{"compound": "PdSi", "space_group": "P4/nmm, No. 129", "system": "(001) facet, 5.0 Å thick film", "method": "MACE-MPA-0 (machine-learned potential)", "surface energy γ [J m⁻²]": 1.15}
{"compound": "Li2PtSb", "space_group": "F-43m, No. 216", "system": "(110) facet, 9.0 Å thick film", "method": "MACE-MPA-0 (machine-learned potential)", "surface energy γ [J m⁻²]": 0.60}
{"compound": "WP", "space_group": "I41md, No. 109", "system": "(110) facet, 5.7 Å thick film", "method": "WC", "remark": "doubtful: it includes the strain energy of another functional's geometry", "surface energy γ [J m⁻²]": 2.14}
{"compound": "ilmenite-type MgSnO3", "space_group": "R-3", "system": "(11-20) surface, 10.5 Å film", "method": "PBE+D3", "remark": "doubtful: it includes the strain energy of another functional's geometry", "surface energy γ [J m⁻²]": 1.92}
{"compound": "TiCoNiAl", "space_group": "P4mm", "system": "(110) surface, 4.1 Å film", "method": "GGA-PBE", "remark": "doubtful: it includes the strain energy of another functional's geometry", "surface energy γ [J m⁻²]": 1.77}
{"compound": "alpha-NiS", "system": "(10-10) facet, 6.0 Å thick film", "method": "r2SCAN meta-GGA", "remark": "doubtful: it includes the strain energy of another functional's geometry", "surface energy γ [J m⁻²]": 0.48}
{"compound": "ordered W0.5Mo0.5Si2", "space_group": "P4/mmm, No. 123", "system": "(110) facet, 4.6 Å thick film", "method": "PET-OMAD-S (machine-learned potential)", "surface energy γ [J m⁻²]": 2.23}
{"compound": "ordered Sn0.5Si0.5O2", "space_group": "P-421m, No. 113", "system": "(100) facet, 8.9 Å thick film", "method": "rigid-ion Morse (force field)", "surface energy γ [J m⁻²]": 1.50}
{"compound": "fcc In", "system": "(110) facet, 6.8 Å thick film", "method": "BLYP", "surface energy γ [J m⁻²]": 0.17, "experiment": "In (I4/mmm): mean surface energy 0.63 J/m² (generally measured just below the melting point)"}
{"compound": "InGa2Bi3", "space_group": "I-4m2, No. 119", "system": "(100) facet, 7.0 Å thick film", "method": "GGA-PBE", "surface energy γ [J m⁻²]": 0.30}
{"compound": "Cd3SeTe2", "space_group": "Imm2, No. 44", "system": "(100) facet, 6.8 Å thick film", "method": "WC", "remark": "doubtful: it includes the strain energy of another functional's geometry", "surface energy γ [J m⁻²]": 0.33}
{"compound": "rock-salt PbSe", "space_group": "Fm-3m", "system": "(001) surface, 12.4 Å film", "method": "WC", "remark": "doubtful: it includes the strain energy of another functional's geometry", "surface energy γ [J m⁻²]": 0.22}
{"compound": "ordered Ga0.5Al0.5P", "space_group": "P3m1, No. 156", "system": "(11-20) facet, 7.8 Å thick film", "method": "PBE+D3(BJ)", "remark": "doubtful: it includes the strain energy of another functional's geometry", "surface energy γ [J m⁻²]": 0.98}
{"compound": "příbramite (CuSbSe2)", "system": "(010) facet, 10.1 Å thick film", "method": "GGA-PBE", "surface energy γ [J m⁻²]": 0.21}
{"compound": "NbRu2Ti", "space_group": "Fm-3m, No. 225", "system": "(110) facet, 4.4 Å thick film", "method": "r2SCAN meta-GGA", "remark": "doubtful: it includes the strain energy of another functional's geometry", "surface energy γ [J m⁻²]": 2.21}
{"compound": "BaAg2SnSe4", "space_group": "I222, No. 23", "system": "(010) facet, 11.1 Å thick film", "method": "PET-OMAD-S (machine-learned potential)", "surface energy γ [J m⁻²]": 0.24}
{"compound": "tetragonal YC2", "space_group": "I4/mmm, No. 139", "system": "(100) facet, 9.1 Å thick film", "method": "GGA-PBEsol", "surface energy γ [J m⁻²]": 1.39}
{"compound": "zinc-blende HgSe", "space_group": "F-43m", "system": "(110) surface, 10.9 Å film", "method": "SevenNet-0 (machine-learned potential)", "surface energy γ [J m⁻²]": 0.11}
{"compound": "Sr2HfTiO6", "space_group": "I4/m, No. 87", "system": "(100) facet, 11.2 Å thick film", "method": "GGA-PBE", "remark": "doubtful: it includes the strain energy of another functional's geometry", "surface energy γ [J m⁻²]": 1.06}
{"compound": "Li5TlIn", "space_group": "R3m, No. 160", "system": "(11-20) facet, 9.1 Å thick film", "method": "r2SCAN meta-GGA", "remark": "doubtful: it includes the strain energy of another functional's geometry", "surface energy γ [J m⁻²]": 0.66}
{"compound": "CaHgF4", "space_group": "Cmmm, No. 65", "system": "(100) facet, 10.9 Å thick film", "method": "GGA-PBEsol", "surface energy γ [J m⁻²]": 0.38}
{"compound": "Li", "space_group": "Im-3m, No. 229", "system": "(110) facet, 7.3 Å thick film", "method": "r2SCAN meta-GGA", "surface energy γ [J m⁻²]": 0.51}
{"compound": "Li2VAlO4", "space_group": "Pmmn, No. 59", "system": "(100) facet, 8.1 Å thick film", "method": "GGA-PBEsol", "surface energy γ [J m⁻²]": 0.71}
{"compound": "LaYO3", "space_group": "C2/m, No. 12", "system": "(010) facet, 7.6 Å thick film", "method": "GGA-PBEsol", "surface energy γ [J m⁻²]": 1.18}